Computed values

| Crystal | Symmetry | System | Theory | Remark | Result |
|---|---|---|---|---|---|
| Co$_2$NiRu$_2$ | P2/m, No. 10 | -2% equibiaxial strain in (001) | HSE06 | - | net magnetic moment 1.30 μB per atom |
| O$_4$ScV | P2/c, No. 13 | - | PET-OMat-S (machine-learned potential) | - | lowest optical phonon at the zone centre (negative if imaginary) 82.39 cm⁻¹ |
| Ba$_2$FeO$_6$Ta | Fm$\bar{3}$m, No. 225 | - | PBEsol | not the ground state | volume 13.2 Å³ per atom |
| MgPdRhY | F$\bar{4}$3m, No. 216 | - | r2SCAN | - | density 7.386 g/cm³; mean distance to the nearest neighbour 2.866 Å; lattice constant a 6.620 Å; mean distance from the Rh site to its 8 nearest neighbours 2.866 Å |
| GaSiP | R3m | - | r2SCAN | - | bulk modulus 90 GPa |
| pyroxene-type BiGaO$_3$ | - | +1.2% uniaxial deformation along [001] | PBEsol | - | volume 13.9 Å³ per atom |
| As$_3$In$_4$P | Amm2, No. 38 | - | HSE06 | - | calculated smallest direct gap 0.593 eV |
| zinc-blende SeZn | - | +2.25% uniaxial deformation along [110] | mBEEF | - | energy relative to the unstrained cell 1.267 meV/atom; uniaxial stress, positive in tension 1.794 GPa |
| InRhV | P4/nmm, No. 129 | - | PET-MAD-S 1.6 (machine-learned potential) | - | volume 16.3 Å³ per atom |
| wurtzite CdO | - | +4.5% biaxial (10$\bar{1}$0) strain at constant perpendicular cell length | LDA | - | energy relative to the unstrained cell 41.81 meV/atom; mean in-plane stress, positive in tension 8.627 GPa |
| AsCsTe$_2$ | R3m, No. 160 | - | r2SCAN | - | volume 36.0 Å³ per atom |
| Au2Ag8InSb | C2/m | at 10 GPa | HSE12 | - | volume 17.0 Å³ per atom |
| CuGaHf$_2$ | Amm2, No. 38 | - | HSE06 | doubtful: it includes the strain energy of another functional's geometry | formation energy -0.32 eV per atom |
| SrPdCu2 | R-3m | - | r2SCAN | - | resistivity at 300 K 9.2 μΩ cm |
| Be2Cd2SeS3 | Pm | - | r2SCAN | - | static dielectric constant 8.9 |
| GaLa$_2$Zn | Pmm2, No. 25 | - | PET-MAD-S 1.6 (machine-learned potential) | - | formation energy -0.49 eV per atom |
| GeMg$_6$O$_8$ | Fm$\bar{3}$m, No. 225 | -4.5% equibiaxial strain in (001) | r2SCAN | - | energy relative to the unstrained cell 46.74 meV/atom; mean in-plane stress, positive in tension -18.40 GPa |
| Rb2AcBiS4 | P2/m | at 4 GPa | PBEsol | - | lowest optical phonon at the zone centre (negative if imaginary) 47.19 cm⁻¹ |
| Al$_3$As$_3$InP | P3m1, No. 156 | - | r2SCAN | - | lowest optical phonon at the zone centre (negative if imaginary) 46.72 cm⁻¹; mean lattice thermal conductivity at 300 K 24.08 W/(m K); lattice thermal conductivity across the c axis at 300 K 29.84 W/(m K); lattice thermal conductivity along the c axis at 300 K 12.56 W/(m K); mean lattice thermal conductivity at 300 K with a single isotope of each element 24.10 W/(m K) |
| AuMg$_2$Rh | Fm$\bar{3}$m, No. 225 | in the unit cell of Mg$_2$AuAg | PBEsol | - | density of states within about 0.2 eV of the Fermi level 0.521 states/eV per atom; mean Fermi velocity 5.964 10⁵ m/s; Drude plasma energy (mean over directions) 6.281 eV; resistivity times mean free path, ρλ (mean over directions) 8.950 10⁻¹⁶ Ω m² |
| Zn4SiGeO8 | F-43m | - | r2SCAN | - | mean electron effective mass 0.29 electron masses |
| CdSnTe$_4$Zn$_2$ | C2/m, No. 12 | - | LDA | - | density of states within about 0.2 eV of the Fermi level 0.182 states/eV per atom |
| SbScSe$_3$ | P2$_1$/m, No. 11 | +1% uniaxial deformation along [100] | rVV10 | - | lowest optical phonon at the zone centre (negative if imaginary) 48.69 cm⁻¹ |
| Sc4Co | I4/m | - | r2SCAN | - | lowest optical phonon at the zone centre (negative if imaginary) 93.39 cm⁻¹ |